{"compound": "Ge(100)-(2×1), with one H on each dimer atom", "system": "reaction Ge-H* + AlMe3 → Ge-AlMe2* + CH4 (ligand exchange on a hydrogen-ended surface), 1.28 nm² cell", "method": "transition-state theory on r²SCAN+rVV10", "remark": "not checked against measurements", "log10[k(300 °C)/s⁻¹], starting from the adsorbed state": 6.2, "log10[k(400 °C)/s⁻¹], starting from the adsorbed state": 7.2}
{"compound": "AlN(0001) with every outermost Al atom capped, 75% by NH2 and 25% by NH3", "system": "reaction N-H* + Si(nPr)(OMe)3 → N-Si(nPr)(OMe)2* + MeOH (Si(nPr)(OMe)3 = trimethoxy(propyl)silane), surface cell area 1.00 nm²", "method": "optB88-vdW//r²SCAN+rVV10", "remark": "r2SCAN+rVV10 missed its lab check on barriers; a higher saddle may lie on the way; the polar slab has an unscreened field", "energy barrier with respect to the adsorbed state [eV]": 1.73, "ΔE‡ relative to the separated reactants [eV]": 0.74}
{"compound": "a parallel bilayer of H-MoTe2 in AbA AbA stacking", "system": "at -4% biaxial strain, sites lettered from the bottom, anions in capitals", "method": "r²SCAN+rVV10", "remark": "not checked against measurements", "total energy minus that of the AbA BcB stacking sequence [meV per unit cell]": 70.34, "vdW gap d_vdW (atomic plane to atomic plane) [Å]": 4.264}
{"compound": "elementary step MoO(OH)Br2* → MoO2Br2* + H* on Si-terminated MoSi2(10-11) (hexagonal phase)", "method": "RPBE//rev-vdW-DF2", "remark": "this method puts whole depositions too far uphill", "reaction energy at infinite separation of the adsorbed species [eV]": -0.59}
{"compound": "α-cristobalite SiO2(101) with 4.9 single silanols per nm²", "system": "etch step (*NH)(*O)2SiF + HF(g) → (*NH)(*O)SiF2 + *OH (HF breaking the Si-O back bond; NH in place of one of the site's O neighbours), 1.63 nm² cell", "method": "r²SCAN+rVV10", "change in zero-point energy from the adsorbed reactant to the transition state [eV]": -0.05, "zero-point energy correction to the TS energy with respect to the isolated reactants [eV]": 0.03, "zero-point contribution to the adsorption energy of the reactant [eV]": 0.08, "zero-point energy correction to the reaction energy relative to the separated reactants [eV]": 0.10}
{"compound": "monoclinic hafnium dioxide", "system": "N interstitial (N_{i}), defect charge +2, C1 point symmetry", "method": "r2SCAN", "mean separation of the defect's nitrogen atom from 2 neighbouring oxygen atoms [Å]": 1.372, "net integrated spin magnetization [μB]": 1}
{"compound": "gaseous GeHI3⁻", "system": "doublet, anion of: triiodogermane", "method": "ωB97X-D3(BJ)", "energy of zero-point vibrations [eV]": 0.251, "lowest harmonic wavenumber ν̃_min [cm⁻¹]": 15, "harmonic wavenumber of the highest-frequency mode [cm⁻¹]": 2047}
{"compound": "nitrogen vacancy near the interface of (1-100)-oriented GaN with SiO2", "system": "1.8 Å from interface 2 on the GaN side, site with 4 Ga neighbors", "method": "TASK", "remark": "one site in one model; the defect moves or rebonds away from this site; a charge may be bound only by the small cell; the same calculation in HSE06 missed its lab check", "E_t − E_v (+2/+1), GaN [eV]": 0.03}
{"compound": "Mg/Cu(111) surface alloy with 0.25 ML Mg in the top layer", "method": "r²SCAN+rVV10", "remark": "the added element's arrangement is assumed", "electron work function [eV]": 3.97}
{"compound": "amorphous Ga2O3", "system": "Ga atom (bonded to 4 O; 3.43 Å from the defect) at an O vacancy (charge +2; the missing O was bonded to 3 Ga; nearest metals Ga at 2.2 Å, Ga at 2.4 Å, Ga at 2.7 Å, Ga at 3.4 Å and Ga at 3.5 Å)", "method": "r2SCAN", "remark": "such values missed their lab check; a learned potential made the glass", "C_Q(⁷¹Ga) [MHz]": 21.8, "EFG asymmetry parameter η": 0.62}
{"compound": "amorphous Si3N4 with 4.3 NH2 and 4.3 NH per nm²", "system": "reaction N-H* + Ru(tmm)(CO)3 → N-Ru(CO)3(tmm·H)* (Ru(tmm)(CO)3 = tricarbonyl(trimethylenemethane)ruthenium) at a full inhibitor layer of trichloro(propyl)silane (bound by Si(nPr)Cl3 + H* → SiC3H7Cl2* + HCl; 2.6 per nm²), 1.16 nm² cell", "method": "ωB97M-V//r²SCAN+rVV10", "remark": "not checked against measurements; a higher saddle may lie on the way; from a constrained structure, not a true saddle; its edge-sharing tetrahedra may be unusually reactive; one patch of a glass that a learned potential made; the slab has a lower form", "ΔE‡ relative to the separated reactants [eV]": 2.12, "energy barrier with respect to the adsorbed state [eV]": 2.80, "transition-state energy difference between the inhibited and uninhibited surfaces (inhibited − uninhibited, each at its best site) [eV]": 1.57}
{"compound": "amorphous multicomponent oxide with In, Ga and Zn cations in a mole ratio of 5:1:6", "system": "O atom (bonded to 1 Ga and 3 Zn; 3.40 Å from the defect) at interstitial H (charge -1; as H on metal; nearest metals Zn at 1.6 Å, In at 2.0 Å, Zn at 3.0 Å, Ga at 3.1 Å and Zn at 3.2 Å)", "method": "r2SCAN", "remark": "not checked against measurements; a learned potential made the glass; usually not the lowest form at this charge; without the cell's charged background, about 0.2 eV higher per unit of positive charge; with the core hole its sign may differ", "initial-state O 1s core-level binding energy shift relative to the O average in the defect-free film [eV]": 0.20, "change in the atom's initial-state O 1s binding energy on introducing the defect [eV]": -0.08}
{"compound": "the 180° domain wall on (11-20) in wurtzite Al0.958B0.042N", "system": "the armchair inversion boundary, one random arrangement of 240 sites", "method": "r²SCAN+rVV10", "mean Al bond length in the bulk-like region of a domain [Å]": 1.887, "mean B bond length in the bulk-like region of a domain [Å]": 1.667, "average bond length of Al at the domain wall [Å]": 1.881, "average bond length of B at the domain wall [Å]": 1.659}
{"compound": "reaction HF + SiHF(GeH3)2 → SiHF2(GeH3) + GeH4 in aqueous solution", "system": "1 M undissociated species in pure water, implicit solvent only", "method": "DLPNO-CCSD(T)/CBS//B3LYP-D4 plus ωB97M-V/SMD solvation", "remark": "checked against only a few measurements; the continuum hydrates HF too weakly", "reaction Gibbs energy Δ_rG at 25 °C [kJ/mol]": -120.6}
{"compound": "substitutional Mo atom in the top layer of Al(111)", "method": "RPBE on rescaled rev-vdW-DF2 geometries", "remark": "the same calculation in rev-vdW-DF2 missed its lab check on pure metals", "Mo-for-Al substitution energy vs. solid molybdenum and aluminum [eV]": -0.17, "segregation energy relative to the equivalent site 4.7 Å below the surface (negative if this site is favored) [eV]": 0.71}
{"compound": "gaseous TaF5(C2H4)⁻", "system": "doublet, anion of: (ethylene)pentafluorotantalum", "method": "ωB97X-D3(BJ)", "largest ∠F–Ta–F [°]": 167}